First-principles data

HSE06 hybrid DFT run on cubic Ta-Fe-Hg compound TaFe4Hg (F-43m) finished: formation energy = 0.10 eV per atom
r2SCAN meta-GGA run on gamma-Nb4N3, +6.75% shear deformation between [001] and [100] finished: mean distance to the nearest neighbour = 2.173 Å, shortest distance from Nb to its first shell of neighbours = 2.153 Å, longest distance from Nb to its first shell of neighbours = 2.227 Å
SCAN+rVV10 run on trigonal Ir-Rh-Ag compound Ir2Rh3Ag (P3m1), ε_[0001] = +1.5%, uniaxial finished: density of states within about 0.2 eV of the Fermi level = 1.096 states/eV per atom, energy relative to the unstrained cell = 2.823 meV/atom, uniaxial stress, positive in tension = 4.443 GPa
HSE06 hybrid DFT run on PdAuAg2Sn6 (P2) finished: density of states within about 0.2 eV of the Fermi level = 0.327 states/eV per atom